Within r2SCAN+rVV10, a free-standing (-111) film of 6 cation layers cut from monoclinic (P21/c) ZrO2 (2×1 cell, bare, doped with 1 Si for Zr per 89 Å² cell, dopants in the second cation layer) (remark: this method missed its lab check) is found to have a ΔE_seg of Si from the film centre (favourable if < 0) of -0.127 eV per Si.
Within one-shot HSE06 on r2SCAN+rVV10 orbitals and geometries, an unsupported 6-cation-layer HfO2 (001) slab cleaved from the antipolar Pbca phase ((hkl) on the 10.0 × 5.2 × 5.0 Å cell, no adsorbates, 1 Si replacing Hf per 52 Å² in-plane cell, dopants in the first subsurface cation plane) (remark: the same calculation in r2SCAN+rVV10 missed its lab check; includes a lasting rearrangement of the host) is found to have a ΔE_seg of Si from the film centre (favourable if < 0) of -1.386 eV per Si.